Compound	Space group	Method	Computed bandgap energy [eV]
tetragonal Li2MgGeTe4	I-4, tetragonal	DFT (PBEsol)	1.09